First-principles data

BaEu₂NiO₅ (barium europium nickel oxide) in Immm, No. 71 by DFT (r2SCAN) => near-Fermi-level density of states (DOS, window half-width ≈ 0.2 eV) 0.489 states/eV per atom, spin polarisation of the electronic states near the Fermi level 99.99 %, maximum local spin moment 6.172 μ_B
PtIn2 in I4/mcm by hybrid DFT (HSE06) => near-Fermi-level density of states (DOS, window half-width ≈ 0.2 eV) 0.333 states/eV per atom
intermetallic FeCo₇ (112̄0) in P6̄m2, No. 187, 6.1-Å-thick slab by HISS (remark: doubtful: the cells may differ in a second way, such as a distortion that only some of them made, so their differences needn't come from the stated change) => near-Fermi-level density of states (DOS, window half-width ≈ 0.2 eV) 0.134 states/eV per atom
intermetallic Ru₂PtCuAl₂ (110) in P4/mmm, No. 123, 6.4-Å-thick slab by hybrid DFT (HSE06) => near-Fermi-level density of states (DOS, window half-width ≈ 0.2 eV) 0.601 states/eV per atom
TiV6Mn2 in C2/m, (100) surface, 13.2 Å film by DFT (PBEsol) => near-Fermi-level density of states (DOS, window half-width ≈ 0.2 eV) 1.176 states/eV per atom
Pt₃Si (platinum silicide) in C2/m, No. 12, (010) facet, 11.7-Å-thick slab by r²SCAN+SOC => near-Fermi-level density of states (DOS, window half-width ≈ 0.2 eV) 0.463 states/eV per atom
SrNiSi₂ (strontium nickel silicide), (112̄0)-oriented film, thickness: approx. 10 Å, indexing: ordered cell, substitution: Pd for outermost Ni by HSEsol (remark: doubtful) => near-Fermi-level density of states (DOS, window half-width ≈ 0.2 eV) 0.263 states/eV per atom
Ca₂Cu₄SiGe in P3̄m1, No. 164 by DFT (PBEsol) => near-Fermi-level density of states (DOS, window half-width ≈ 0.2 eV) 0.361 states/eV per atom, GH 40.17 GPa, Hill Young's modulus EH 101.0 GPa, stiffness matrix element C11 183.5 GPa, stiffness matrix element C12 66.45 GPa, stiffness matrix element C13 19.69 GPa
CaPdPtGe2 in I-4m2, (100) surface, 6.4 Å film by DFT (PBEsol) => near-Fermi-level density of states (DOS, window half-width ≈ 0.2 eV) 0.433 states/eV per atom
intermetallic WIr₂In in P4/mmm, No. 123 by r²SCAN+SOC => near-Fermi-level density of states (DOS, window half-width ≈ 0.2 eV) 0.448 states/eV per atom, ⟨vF⟩ 6.590 10⁵ m/s
intermetallic RuCuAl₄ (101) in P4/mmm, No. 123, 10.0-Å-thick slab by DFT (PBEsol) (remark: doubtful: the k-mesh, or the interpolation on it, may be too coarse) => near-Fermi-level density of states (DOS, window half-width ≈ 0.2 eV) 0.493 states/eV per atom
Au3ZnSn3 in R-3, (11-20) surface, 7.9 Å film by hybrid DFT (HSE06) (remark: doubtful) => near-Fermi-level density of states (DOS, window half-width ≈ 0.2 eV) 0.309 states/eV per atom
SrPd₂Sb (strontium palladium antimonide) in Pnma, No. 62, (001) facet, 9.5-Å-thick slab by DFT (r2SCAN) => near-Fermi-level density of states (DOS, window half-width ≈ 0.2 eV) 0.433 states/eV per atom
HfGe2 in Cmcm, (110) surface, 11.0 Å film by hybrid DFT (HSE06) (remark: doubtful) => near-Fermi-level density of states (DOS, window half-width ≈ 0.2 eV) 0.254 states/eV per atom
CaPd₂GaGe (calcium palladium gallium germanide) in P4/nmm, No. 129 by DFT (r2SCAN) => near-Fermi-level density of states (DOS, window half-width ≈ 0.2 eV) 0.513 states/eV per atom
Co4Ni3 in Immm, (100) surface, 3.6 Å film by DFT (r2SCAN) => near-Fermi-level density of states (DOS, window half-width ≈ 0.2 eV) 0.794 states/eV per atom, spin polarisation of the electronic states near the Fermi level -66.99 %, maximum local spin moment 2.139 μ_B
intermetallic Sr₂PdAg, (110)-oriented film, ~13 Å thick, outermost Ag replaced by Li by DFT (r2SCAN) (remark: doubtful) => near-Fermi-level density of states (DOS, window half-width ≈ 0.2 eV) 0.552 states/eV per atom
Sc2HfGe2 in P4/mbm, (100) surface, 10.7 Å film by DFT (r2SCAN) => near-Fermi-level density of states (DOS, window half-width ≈ 0.2 eV) 1.136 states/eV per atom
Hf₄C₂AsSe (112̄0) in P6̄m2, No. 187, 8.5-Å-thick slab by rev-vdW-DF2 => near-Fermi-level density of states (DOS, window half-width ≈ 0.2 eV) 0.462 states/eV per atom
Heusler HfPd₂Sn in Fm3̄m, No. 225 by hybrid DFT (HSE06) => near-Fermi-level density of states (DOS, window half-width ≈ 0.2 eV) 0.289 states/eV per atom, ⟨vF⟩ 6.548 10⁵ m/s
NiAl5 in P4/mmm by hybrid DFT (HSE06) => near-Fermi-level density of states (DOS, window half-width ≈ 0.2 eV) 0.301 states/eV per atom
Hf₄NiGe (hafnium nickel germanide) in I422, No. 97, (100) facet, 9.7-Å-thick slab by DFT (PBEsol) => near-Fermi-level density of states (DOS, window half-width ≈ 0.2 eV) 1.153 states/eV per atom
SrRh₂SiGe in P4/nmm, No. 129 by DFT (PBEsol) (remark: doubtful) => near-Fermi-level density of states (DOS, window half-width ≈ 0.2 eV) 0.540 states/eV per atom
intermetallic Co₄Pt (110) in I4/m, No. 87, 8.0-Å-thick slab by DFT (r2SCAN) => near-Fermi-level density of states (DOS, window half-width ≈ 0.2 eV) 0.836 states/eV per atom, spin polarisation of the electronic states near the Fermi level -67.57 %, maximum local spin moment 2.157 μ_B